DFT results

crystal & system & theory & remark & result \\
\hline
H-terminated Ge(001)-(2×1) & reaction GeH3SiH3(g) + H* → SiH3* + GeH4(g) (exchange with a surface group; the molecule's Si atom gives one of its own H atoms to the leaving group, and takes the surface's) at a surface Ge atom, A = 2.56 nm² per surface cell & RPBE//r²SCAN+rVV10 & not checked against measurements & pre-reaction adsorption energy, negative when bound 0.36 eV; E$_{rxn}$ (separated products vs. separated reactants) -0.12 eV; energy of the adsorbed products relative to the separated reactants, before desorption 0.10 eV; product desorption energy -0.22 eV \\
α-cristobalite SiO2(101) with 4.9 single silanols per nm² & reaction O-Pd(acac)* + N2H4 → O-Pd(NHNH2)* + Hacac (co-reactant's ligand exchange; following O-H* + Pd(acac)2 → O-Pd(acac)* + Hacac; the grafted Pd is bonded to one O and one OH of the surface), 1.63 nm² cell & rev-vdW-DF2//r²SCAN+rVV10 & not checked against measurements; includes a rearrangement of the surface & reactant E$_{ad}$ (negative for exothermic adsorption) -1.78 eV \\
β-Si$_3$N$_4$(0001) surface with 6.0 OH/nm² and 6.0 NH/nm² & reaction O-H* + ZnEt2 → O-ZnEt* + C2H6 (first ligand exchange), A = 1.50 nm² per surface cell & rev-vdW-DF2//r²SCAN+rVV10 & not checked against measurements & pre-reaction adsorption energy, negative when bound -0.45 eV; E$_{rxn}$ (separated products vs. separated reactants) -1.23 eV; reaction energy at the most stable site found, from separated reactants to separated products -1.27 eV; energy of the adsorbed products relative to the separated reactants, before desorption -1.47 eV; product desorption energy 0.23 eV \\
bare silicon (111) surface, 2×2 adatom–rest-atom reconstruction & etch step COF2(g) → COF (on 1 Si) + F (on 1 Si) (COF2 breaking its C-F bond), surface area of 1.54 nm² per cell & HSE06-D3(BJ)//r²SCAN+rVV10 & not checked against measurements & binding energy of the reactant on the surface before reaction (negative if bound) -0.26 eV; energy of the product relative to the separated reactants -3.33 eV \\